First-principles data

r2SCAN+rVV10 gives a loss peak (mostly the antisymmetric deformation of CH3 bonded to O) in the infrared difference spectrum (after less before, reacting groups only, field normal to the surface, 20 cm-1 line width) of the step O-Hf(OMe)3* + H2O → O-Hf(OH)(OMe)2* + MeOH (earlier: Hf(OMe)4 monomer binds at O-H and loses OMe as MeOH) on (101) surface of α-cristobalite SiO₂ with 4.9 Q³ silanols/nm² (computational cell 1.6 nm² in area) (remark: such values missed their lab check in r2SCAN+rVV10; the product may have lower forms) an ω_harm of 1486 1/cm.